First-principles data

Q: What does r2SCAN+rVV10 give for a two-dimensional structure of PbSnO₂ (P4mm) (4 layers) (remark: doubtful)?
A: The workfunction is 1.74 eV.

Q: What does PBE give for the (0001) surface plane of corundum-type V₂O₃ (R3̄c) (7.2 Å film)?
A: The surface energy γ is 1.43 J m-2.

Q: What does PBE0@PBE give for the (112̄0) surface plane of ordered ZnS₀.₅Te₀.₅ (R3m) (6.1 Å film)?
A: The electron affinity χ is 3.15 eV.

Task: estimate the PET-OMAD-S+D3(BJ) (machine-learned potential) result for a sheet of InTeI (P21/c) (2 layers).
Answer: cleavage energy E_cl 0.42 J m-2